{"formula": "TiPdTe₄", "sg": "P2/m, monoclinic", "xc": "r²SCAN+rVV10", "remark": "doubtful: it includes the strain energy of another functional's geometry", "formation energy [eV per atom]": -0.50}
{"formula": "Cs₂Pb₂Cl₅Br", "sg": "Cmmm, orthorhombic", "xc": "HSE06@PBE", "calculated band gap [eV]": 2.55}
{"formula": "Ba₂BiNbO₆", "sg": "P4/mmm, tetragonal", "xc": "DFT (PBE)", "density of states within about 0.2 eV of the Fermi level [states/eV per atom]": 0.114}
{"formula": "Cu₄In₃GaO₈", "sg": "P2/m, monoclinic", "xc": "DFT-LDA", "calculated band gap [eV]": 0.42}